Computed values

Calculations on bis(acetylacetonato)dicarbonylruthenium adsorbed on OH- and NH-terminated β-Si3N4(0001) (6.0 OH/nm², 6.0 NH/nm²) (supercell area of 1.50 nm²) with transition-state theory on rev-vdW-DF2//r²SCAN+rVV10 (remark: not checked against measurements; the slab has a lower form) yield a log10[k_des,mol (s⁻¹)] at 150 °C of 12.0.
Calculations on bis(ethylcyclopentadienyl)ruthenium adsorbed on a full inhibitor layer of butanethiol (bound by BuSH → C4H9S* + ½ H2; 5.6 per nm²), less one molecule per cell, on clean TiN(100) surface (supercell area of 1.78 nm²) with transition-state theory on rev-vdW-DF2//r²SCAN+rVV10 (remark: not checked against measurements; the reference layer relaxed to a lower form; with estimated vibrations) yield a log10[k_des,mol (s⁻¹)] at 150 °C of 12.9.
Calculations on WCl5 adsorbed on a full inhibitor layer of aniline (bound by aniline + OH* → C6H6N* + H2O; 4.5 per nm²) on amorphous Al2O3 surface bearing 7.2 OH groups per nm² (supercell area of 1.11 nm²) with transition-state theory on optB88-vdW//r²SCAN+rVV10 (remark: not checked against measurements; one patch of a glass that a learned potential made; the slab has a lower form; with estimated vibrations) yield a log10[k_des,mol (s⁻¹)] at 250 °C of 12.3.
With transition-state theory on r²SCAN+rVV10, we obtain for HfI4 adsorbed on a full inhibitor layer of 3-hexyne (bound by hexyne → C6H9* + ½ H2; 3.2 per nm²) on bare Ru(0001) (1.57 nm² cell) (remark: not checked against measurements; with estimated vibrations) a log10[k_des,mol (s⁻¹)] at 150 °C of 12.1.
Calculations on (2,4-dimethylpentadienyl)(ethylcyclopentadienyl)ruthenium adsorbed on a full inhibitor layer of acetic acid (bound by AcOH + OH* → C2H3O2* + H2O; 3.4 per nm²) on amorphous SiO2 surface bearing 4.1 OH groups per nm² (supercell area of 1.45 nm²) with transition-state theory on rev-vdW-DF2//r²SCAN+rVV10 (remark: not checked against measurements; crowded by its periodic images; one patch of a glass that a learned potential made; the slab has a lower form; with estimated vibrations) yield a log10[k_des,mol (s⁻¹)] at 150 °C of 12.3.
Calculations on tetrakis(dimethylamido)hafnium adsorbed on a full inhibitor layer of C6H6 (bound by C6H6 → C6H5* + ½ H2; 2.7 per nm²), less one molecule per cell, on bare W(110) surface (supercell area of 1.48 nm²) with transition-state theory on rev-vdW-DF2//r²SCAN+rVV10 (remark: not checked against measurements; with estimated vibrations) yield a log10[k_des,mol (s⁻¹)] at 150 °C of 12.0.
Calculations on trimethylindium adsorbed on a full inhibitor layer of butanethiol (bound by BuSH → C4H9S* + ½ H2; 5.9 per nm²), less one molecule per cell, on bare Mo(110) (1.54 nm² cell) with transition-state theory on optB88-vdW//r²SCAN+rVV10 (remark: not checked against measurements; with estimated vibrations) yield a log10[k_des,mol (s⁻¹)] at 150 °C of 10.7, a log10[k_des,mol (s⁻¹)] at 250 °C of 11.8 and a log10[k_des,mol (s⁻¹)] at 350 °C of 12.5.
With transition-state theory on HSE06-D3(BJ)//r²SCAN+rVV10, we obtain for bis(cyclopentadienyl)dimethylhafnium adsorbed on H/Si(100)-(2×1) at one H per dimer atom (supercell area of 1.18 nm²) (remark: not checked against measurements) a log10[k_des,mol (s⁻¹)] at 150 °C of 10.5, a log10[k_des,mol (s⁻¹)] at 250 °C of 11.8 and a log10[k_des,mol (s⁻¹)] at 350 °C of 12.7.
Calculations on tricarbonyl(trimethylenemethane)ruthenium adsorbed on a full inhibitor layer of aniline (bound by aniline + OH* → C6H6N* + H2O; 4.2 per nm²) on amorphous HfO2 surface bearing 6.7 OH groups per nm² (supercell area of 1.19 nm²) with transition-state theory on optB88-vdW//r²SCAN+rVV10 (remark: not checked against measurements; one patch of a glass that a learned potential made; with estimated vibrations) yield a log10[k_des,mol (s⁻¹)] at 150 °C of 11.4 and a log10[k_des,mol (s⁻¹)] at 250 °C of 12.6.
With transition-state theory on optB88-vdW//r²SCAN+rVV10, we obtain for tricarbonyl(trimethylenemethane)ruthenium adsorbed on a full inhibitor layer of pyridine (bound by pyridine → C5H4N* + ½ H2; 4.7 per nm²) on bare Cu(111) (1.48 nm² cell) (remark: not checked against measurements; with estimated vibrations) a log10[k_des,mol (s⁻¹)] at 150 °C of 11.6 and a log10[k_des,mol (s⁻¹)] at 250 °C of 12.7.